Cu3OI in Pm-3m, No. 221 / PBEsol+D3(BJ) / mean density of states in a window of roughly ±0.2 eV centred on E_F 0.287 states/eV per atom
hcp Ag in P63/mmc, started as hcp / DFT-PBE / mean density of states in a window of roughly ±0.2 eV centred on E_F 0.287 states/eV per atom
CuCd in P4/mmm, No. 123 / DFT-r2SCAN / mean density of states in a window of roughly ±0.2 eV centred on E_F 0.248 states/eV per atom / mean magnitude of the group velocity on the Fermi surface 14.37 10⁵ m/s
L21 ZrPd2Al / DFT (LDA) / mean density of states in a window of roughly ±0.2 eV centred on E_F 0.675 states/eV per atom / mean magnitude of the group velocity on the Fermi surface 3.998 10⁵ m/s
L12 ScAl3 in Pm-3m, No. 221 / DFT (LDA) / mean density of states in a window of roughly ±0.2 eV centred on E_F 0.315 states/eV per atom / mean magnitude of the group velocity on the Fermi surface 7.357 10⁵ m/s
NbCo2Cu in P4/mmm, No. 123 / DFT-PBEsol / mean density of states in a window of roughly ±0.2 eV centred on E_F 0.657 states/eV per atom / mean magnitude of the group velocity on the Fermi surface 1.712 10⁵ m/s / VRH shear modulus G 65.89 GPa / VRH-averaged elastic modulus E 179.8 GPa / second-order elastic constant C11 277.0 GPa / second-order elastic constant C12 246.8 GPa
bct Sn in I4/mmm / DFT-PBE / mean density of states in a window of roughly ±0.2 eV centred on E_F 0.549 states/eV per atom / mean magnitude of the group velocity on the Fermi surface 14.85 10⁵ m/s
Nb3CN2 in I4/mmm / DFT-r2SCAN / mean density of states in a window of roughly ±0.2 eV centred on E_F 0.456 states/eV per atom / VRH shear modulus G 167.2 GPa / VRH-averaged elastic modulus E 420.7 GPa / second-order elastic constant C11 535.5 GPa / second-order elastic constant C12 265.5 GPa / second-order elastic constant C13 109.0 GPa
LaB6 in Pm-3m, No. 221 / MS2 / mean density of states in a window of roughly ±0.2 eV centred on E_F 0.130 states/eV per atom
HfWTiC3 in P3m1, No. 156, using the HfWVC3 cell parameters / revPBE / mean density of states in a window of roughly ±0.2 eV centred on E_F 0.249 states/eV per atom
LaIn3 in Pm-3m, +3% uniaxial strain along [110] / DFT (LDA) / mean density of states in a window of roughly ±0.2 eV centred on E_F 0.495 states/eV per atom
Zr2Ag in I4/mmm, No. 139, (001) plane strained biaxially by -0.75% / AM05 / mean density of states in a window of roughly ±0.2 eV centred on E_F 0.659 states/eV per atom / mean magnitude of the group velocity on the Fermi surface 4.094 10⁵ m/s / strain energy 0.629 meV atom⁻¹ / mean in-plane stress (negative in compression) -0.493 GPa